Calculated properties

r2SCAN gives YScPd2Ga2 [P-3m1] a mean Bader charge (Y) of 1.75 e, a mean Bader charge (Sc) of 1.58 e, a mean Bader charge (Pd) of -1.35 e and a mean Bader charge (Ga) of -0.31 e.
r2SCAN predicts that SrPd6Sn4 [P-6m2] has a mean Bader charge (Sr) of 1.40 e, a mean Bader charge (Pd) of -0.52 e and a mean Bader charge (Sn) of 0.42 e.
r2SCAN gives Ti4SiN2 [Cmcm] a mean Bader charge (Ti) of 1.38 e, a mean Bader charge (Si) of -1.77 e and a mean Bader charge (N) of -1.88 e.
r²SCAN+rVV10 gives Sn2SeS3 [Pm] a mean Bader charge (Sn) of 1.61 e, a mean Bader charge (Se) of -0.67 e and a mean Bader charge (S) of -0.85 e.
r2SCAN predicts that HfNiP2 [P4/nmm] has a mean Bader charge (Hf) of 1.81 e, a mean Bader charge (Ni) of 0.00 e and a mean Bader charge (P) of -0.90 e.
r²SCAN+rVV10 predicts that Ba(SCN)Cl·H2O [Pnma] has a mean Bader charge (Cl) of -0.81 e.
r²SCAN+rVV10 predicts that La5CoBi2 [Pbam] has a mean Bader charge (La) of 1.05 e, a mean Bader charge (Co) of -1.84 e and a mean Bader charge (Bi) of -1.69 e.
r²SCAN+rVV10 gives C3H6N8O3 [P21/c] a mean Bader charge (C) of 0.96 e, a mean Bader charge (H) of 0.52 e, a mean Bader charge (O) of -0.59 e and a mean Bader charge (N) of -0.53 e.